Mo(110), with half a layer of O in threefold hollows (2×1), surface Mo atom (bonded to O and 10 Mo, and to O of the adsorbate; 1.0 Å below the adsorbate-free surface's top heavy atom) beside intact adsorbed AlMe2(OiPr), coverage 0.89 per nm²
functional: r²SCAN+rVV10
remark: at best metastable, as a reacted form is lower
bond length Mo-O: 2.05 Å
shortest bond length Mo-Mo: 2.56 Å
longest bond length Mo-Mo: 3.22 Å
bond length Mo-O (to the adsorbate): 2.34 Å